First-principles data

r2SCAN meta-GGA predicts that intermetallic Zr6PtSn (space group Pm-3) (remark: metallic, and in good metals electrons carry most of the heat) has a bulk over shear modulus of 2.41, a longitudinal sound speed of 4.65 km/s, a transverse sound speed of 2.40 km/s, a mean sound speed of 2.69 km/s, a Debye temperature of 290 K and a minimum lattice thermal conductivity of 0.69 W/(m K).
r2SCAN+rVV10 predicts that In7SnBi5 (space group Cm) has a plasma frequency of 3.94 eV, a rms Fermi velocity of 6.37 ×10⁵ m/s, a resistivity times mean free path of 22.0 ×10⁻¹⁶ Ω m², a lowest plasma frequency of 3.26 eV, a highest plasma frequency of 4.62 eV and a resistivity times mean free path along best axis of 17.1 ×10⁻¹⁶ Ω m².
r2SCAN+rVV10 gives Y6Sn2BiSe3 (yttrium tin bismuth selenide) (space group C2/m) a states at the Fermi level per eV per atom of its element (Y 4d) of 0.32, a states at the Fermi level per eV per atom of its element (Sn 5s) of 0.001, a states at the Fermi level per eV per atom of its element (Sn 5p) of 0.17, a states at the Fermi level per eV per atom of its element (Bi 6s) of 0.002, a states at the Fermi level per eV per atom of its element (Bi 6p) of 0.091 and a states at the Fermi level per eV per atom of its element (Se 4p) of 0.048.
r2SCAN meta-GGA gives intermetallic Zr6InGa (space group Pm-3) a colour CIELAB (L*) of 82, a colour CIELAB (a*) of 2, a colour CIELAB (b*) of 0.00 and a colour CIELAB (C*) of 2.
r2SCAN meta-GGA predicts that RbSnF3 (rubidium tin fluoride) (space group P21/c) has a mean Bader charge (Rb) of 0.91 e, a mean Bader charge (Sn) of 1.52 e and a mean Bader charge (F) of -0.81 e.
r2SCAN+rVV10 gives intermetallic Ba2AuGa (space group R3m) a states at the Fermi level of 0.65 per eV per atom.
r2SCAN meta-GGA gives La2Zr2O5Se2 (space group I4/mmm) an electrons per atom (filled shells, La 5d) of 1.5, a band centre from the valence band top (filled shells, La 5d) of -3.14 eV, an electrons per atom (filled shells, La 4f) of 0.2, a band centre from the valence band top (filled shells, La 4f) of -2.00 eV, an electrons per atom (filled shells, Zr 4d) of 1.8 and a band centre from the valence band top (filled shells, Zr 4d) of -4.62 eV.
r2SCAN meta-GGA gives intermetallic Sc2Pt3In (space group P-3m1) a states at the Fermi level per eV per atom of its element (Sc 3d) of 0.45, a states at the Fermi level per eV per atom of its element (Pt 5d) of 0.28, a states at the Fermi level per eV per atom of its element (In 5s) of 0.074 and a states at the Fermi level per eV per atom of its element (In 5p) of 0.40.
r2SCAN meta-GGA predicts that Cu5ZnSi (copper zinc silicide) (space group Cmcm) has a resistivity times mean free path along worst axis of 17.5 ×10⁻¹⁶ Ω m².
r2SCAN meta-GGA gives intermetallic V2FeNi9 (space group P4/mmm) a field gradient Vzz (V) of 1.07 ×10²¹ V/m², a field gradient's asymmetry (V) of 0.00, a quadrupole coupling size (V) of 1.34 MHz, a highest NQR line (V) of 0.287 MHz, a field gradient Vzz (Fe) of 0.38 ×10²¹ V/m² and a field gradient's asymmetry (Fe) of 0.00.
r2SCAN meta-GGA gives intermetallic Fe3Rh3Ir2 (space group Pmmm) a nearest neighbours (Fe–Ir) of 2.59 Å, a nearest neighbours (Fe–Rh) of 2.59 Å and a nearest neighbours (Rh–Rh) of 2.68 Å.
r2SCAN+rVV10 gives Sr8AsP5 (space group I-4) a permittivity at 633 nm (ε1) of 5.1 and a permittivity at 633 nm (ε2) of 0.25.